{"compound": "S6 Sn1 Ti1 Zr1", "space_group": "R3, no. 146", "system": "sheet, 1 layer", "method": "HISS", "ionization potential [eV]": 7.58}
{"compound": "anatase-type zirconium dioxide", "space_group": "I41/amd, no. 141", "system": "(110) surface, 7.1 Å film", "method": "r²SCAN", "ionization potential [eV]": 6.12}
{"compound": "O2 Pd1 Rb2", "space_group": "Immm, no. 71", "system": "(010) surface, 9.2 Å film", "method": "HSE12s", "ionization potential [eV]": 3.94}
{"compound": "ordered Si0.5Ge0.5", "space_group": "C2/m, no. 12", "system": "(001) surface, 20.1 Å film, hydrogen-capped", "method": "LDA", "remark": "doubtful: the cell's symmetry or starting geometry may have kept it from a lower structure", "ionization potential [eV]": 4.65}